{"formula": "TiPt2S2Se4", "sg": "P3m1", "case": "-0.5% biaxial strain in the (0001) plane", "xc": "GFN1-xTB (tight binding)", "remark": "doubtful: it relaxed to a cell whose proportions differ from the given one's by over 8%", "average DOS within approximately ±0.2 eV of the Fermi level [states/eV per atom]": 1.158, "elastic strain energy [meV per atom]": 0.326, "average in-plane stress (tensile positive) [GPa]": -0.471}
{"formula": "PdNiSn₄", "sg": "No. 123", "xc": "HSEsol", "average DOS within approximately ±0.2 eV of the Fermi level [states/eV per atom]": 0.327}
{"formula": "Mn₃FeNi₂", "sg": "No. 123", "case": "biaxial ε∥ = -1.5%, (110) plane", "xc": "BLYP", "remark": "doubtful: the cells may be in different spin or electronic states, so their differences needn't come from the stated change", "average DOS within approximately ±0.2 eV of the Fermi level [states/eV per atom]": 0.873, "spin polarisation near the Fermi level [%]": 11.59, "maximum atom-resolved spin moment [μ_B]": 3.395}
{"formula": "Ag₂CuAl₃", "sg": "No. 156", "xc": "r2SCAN+D3(BJ)-ATM+SOC", "average DOS within approximately ±0.2 eV of the Fermi level [states/eV per atom]": 0.254}
{"formula": "Ga₂InNSb₂", "sg": "No. 44", "xc": "DFT (r2SCAN)", "average DOS within approximately ±0.2 eV of the Fermi level [states/eV per atom]": 0.064}
{"formula": "cubic perovskite BaMoO3", "sg": "Pm-3m", "case": "+1% uniaxial strain along [001]", "xc": "hybrid DFT (HSE06)", "average DOS within approximately ±0.2 eV of the Fermi level [states/eV per atom]": 0.321, "elastic strain energy [meV per atom]": 0.357, "uniaxial stress (tension positive) [GPa]": 1.197}
{"formula": "TiPtZn", "sg": "No. 99", "xc": "DFT (r2SCAN)", "average DOS within approximately ±0.2 eV of the Fermi level [states/eV per atom]": 0.773, "direction-averaged Drude plasma frequency [eV]": 4.341, "ab-plane unscreened plasma frequency [eV]": 4.610, "ωp ∥ c [eV]": 3.746, "mean ρ0 × λ over crystal directions [10⁻¹⁶ Ω m²]": 10.43, "basal-plane ρλ [10⁻¹⁶ Ω m²]": 8.864}
{"formula": "TaPd", "sg": "P4/nmm", "case": "-1.5% biaxial strain in the (001) plane", "xc": "r2SCAN+rVV10", "average DOS within approximately ±0.2 eV of the Fermi level [states/eV per atom]": 0.492, "elastic strain energy [meV per atom]": 7.311, "average in-plane stress (tensile positive) [GPa]": -4.521}
{"formula": "L10 AuCu", "sg": "No. 123", "case": "uniaxially strained by -1% along [100]", "xc": "LDA+SOC", "average DOS within approximately ±0.2 eV of the Fermi level [states/eV per atom]": 0.286, "average vF [10⁵ m/s]": 9.385}
{"formula": "MoP₂", "sg": "No. 36", "case": "biaxial ε∥ = -2%, (100) plane", "xc": "r2SCAN+rVV10", "average DOS within approximately ±0.2 eV of the Fermi level [states/eV per atom]": 0.172, "elastic strain energy [meV per atom]": 16.00, "average in-plane stress (tensile positive) [GPa]": -8.853}
{"formula": "L12 FePt₃", "sg": "No. 221", "xc": "TPSS", "remark": "not the ground state", "average DOS within approximately ±0.2 eV of the Fermi level [states/eV per atom]": 1.022, "average vF [10⁵ m/s]": 3.413, "spin polarisation near the Fermi level [%]": -35.67, "maximum atom-resolved spin moment [μ_B]": 3.267, "experiment": "ordered moment = 3.3 μB (Cu3Au type, for Fe, 0 K, saturation moment)"}
{"formula": "MgWRh2", "sg": "P4/mmm", "case": "+4.5% biaxial strain in the (100) plane", "xc": "DFT-LDA", "average DOS within approximately ±0.2 eV of the Fermi level [states/eV per atom]": 0.708}
{"formula": "ZnSc₂In", "sg": "No. 63", "xc": "optB88-vdW", "remark": "doubtful: the cells may differ in a second way, such as a distortion that only some of them made, so their differences needn't come from the stated change", "average DOS within approximately ±0.2 eV of the Fermi level [states/eV per atom]": 0.840}
{"formula": "BaAuSn₃", "sg": "No. 107", "xc": "DFT (PBEsol)", "average DOS within approximately ±0.2 eV of the Fermi level [states/eV per atom]": 0.264, "direction-averaged Drude plasma frequency [eV]": 4.414, "ab-plane unscreened plasma frequency [eV]": 5.183, "ωp ∥ c [eV]": 2.176, "mean ρ0 × λ over crystal directions [10⁻¹⁶ Ω m²]": 25.27, "basal-plane ρλ [10⁻¹⁶ Ω m²]": 18.78}
{"formula": "Pt2CuB", "sg": "P-3m1", "xc": "DFT (r2SCAN)", "average DOS within approximately ±0.2 eV of the Fermi level [states/eV per atom]": 0.197, "average vF [10⁵ m/s]": 7.683, "G_Hill [GPa]": 40.54, "E_Hill [GPa]": 113.7, "C11 [GPa]": 233.2, "C12 [GPa]": 160.5}
{"formula": "HfSnSe₂Te₂", "sg": "No. 12", "case": "+2% biaxial strain parallel to (100), zero out-of-plane strain", "xc": "HSE06+D3(BJ)", "average DOS within approximately ±0.2 eV of the Fermi level [states/eV per atom]": 0.292, "elastic strain energy [meV per atom]": 7.941, "average in-plane stress (tensile positive) [GPa]": 2.234}
{"formula": "CaLa2Cu", "sg": "P4mm", "xc": "DFT (r2SCAN)", "average DOS within approximately ±0.2 eV of the Fermi level [states/eV per atom]": 1.119, "average vF [10⁵ m/s]": 2.833, "direction-averaged Drude plasma frequency [eV]": 3.197, "ab-plane unscreened plasma frequency [eV]": 3.371, "ωp ∥ c [eV]": 2.818, "mean ρ0 × λ over crystal directions [10⁻¹⁶ Ω m²]": 19.16}
{"formula": "Nb₃MoAl₂C₂", "sg": "No. 156", "xc": "TM", "average DOS within approximately ±0.2 eV of the Fermi level [states/eV per atom]": 0.385}
{"formula": "Ga₃AlN₃As", "sg": "No. 6", "case": "fixed In₃AlN₃As cell", "xc": "DFT (PBEsol)", "average DOS within approximately ±0.2 eV of the Fermi level [states/eV per atom]": 0.092}
{"formula": "Y2Pt2In", "sg": "Immm", "xc": "SCAN+rVV10", "average DOS within approximately ±0.2 eV of the Fermi level [states/eV per atom]": 0.505}
{"formula": "1T-PdSe₂", "case": "sheared by +2.25% between the [0001] and [11̄00] axes", "xc": "DFT-LDA", "average DOS within approximately ±0.2 eV of the Fermi level [states/eV per atom]": 0.413, "average vF [10⁵ m/s]": 5.172, "elastic strain energy [meV per atom]": 0.929, "shear stress [GPa]": 0.808}
{"formula": "Ru₂PtAl₃", "sg": "No. 65", "xc": "DFT (PBEsol)", "average DOS within approximately ±0.2 eV of the Fermi level [states/eV per atom]": 0.271, "G_Hill [GPa]": 122.1, "E_Hill [GPa]": 308.9, "ν (Hill average)": 0.264, "polycrystalline longitudinal sound velocity [km s⁻¹]": 6.212, "isotropic aggregate VS [km s⁻¹]": 3.516}
{"formula": "InGeTe₂", "sg": "No. 166", "case": "uniaxially strained by +0.5% along [11̄00]", "xc": "DFT (r2SCAN)", "average DOS within approximately ±0.2 eV of the Fermi level [states/eV per atom]": 0.390, "average vF [10⁵ m/s]": 7.633, "elastic strain energy [meV per atom]": 0.133, "uniaxial stress (tension positive) [GPa]": 0.256}
{"formula": "Gd₃CoSn", "sg": "No. 221", "xc": "optB86b-vdW+U", "average DOS within approximately ±0.2 eV of the Fermi level [states/eV per atom]": 0.771, "spin polarisation near the Fermi level [%]": 38.40, "maximum atom-resolved spin moment [μ_B]": 7.001}
{"formula": "TiMoCo₆", "sg": "No. 123", "xc": "DFT-LDA", "average DOS within approximately ±0.2 eV of the Fermi level [states/eV per atom]": 0.972}
{"formula": "MnSn2", "sg": "P4/mmm", "xc": "DFT-LDA", "remark": "not the ground state", "average DOS within approximately ±0.2 eV of the Fermi level [states/eV per atom]": 0.798, "average vF [10⁵ m/s]": 4.781, "spin polarisation near the Fermi level [%]": -25.40, "maximum atom-resolved spin moment [μ_B]": 3.290, "experiment": "MnSn2 (tetragonal, I4/mcm): ordered moment = 2.33 μB (for Mn, 4.2 K)"}
{"formula": "Hf2TiAl", "sg": "P4/mmm", "xc": "WC", "average DOS within approximately ±0.2 eV of the Fermi level [states/eV per atom]": 0.878, "average vF [10⁵ m/s]": 2.253}
{"formula": "TaMo₇", "sg": "No. 229", "xc": "r2SCAN-L", "average DOS within approximately ±0.2 eV of the Fermi level [states/eV per atom]": 0.599}
{"formula": "Ti₄C₅", "sg": "No. 87", "xc": "DFT (PBEsol)", "average DOS within approximately ±0.2 eV of the Fermi level [states/eV per atom]": 0.377}
{"formula": "Ba2TiTaO6", "sg": "P4/mmm", "xc": "DFT (r2SCAN)", "average DOS within approximately ±0.2 eV of the Fermi level [states/eV per atom]": 0.232, "G_Hill [GPa]": 111.5, "E_Hill [GPa]": 277.6, "C11 [GPa]": 350.2, "C12 [GPa]": 106.9, "C13 [GPa]": 101.5}
{"formula": "Ti₂Mg", "sg": "No. 63", "case": "fixed Ti₂In cell", "xc": "DFT (PBEsol)", "average DOS within approximately ±0.2 eV of the Fermi level [states/eV per atom]": 1.459}
{"formula": "MgFeF6", "sg": "R-3", "xc": "PBEsol+SOC", "average DOS within approximately ±0.2 eV of the Fermi level [states/eV per atom]": 0.620, "maximum atom-resolved spin moment [μ_B]": 3.245, "largest absolute orbital contribution to an atom's magnetic moment [μ_B]": 0.004}